First-principles data

Formula; Symmetry; Case; Method; Remark; Result
Al1 B3 N4; Imm2, orthorhombic; -; PET-MAD-S 1.6 (machine-learned potential); doubtful: it includes the strain energy of another functional's geometry; ΔE_f -0.98 eV atom⁻¹
Mg2 Ni3 P1; R-3m, rhombohedral; [0001] axis strained uniaxially by +1%; MACE-MPA-0 (machine-learned potential); -; "ΔE vs. the undeformed cell 0.888 meV atom⁻¹; applied uniaxial stress (σ > 0 for tension) 2.187 GPa"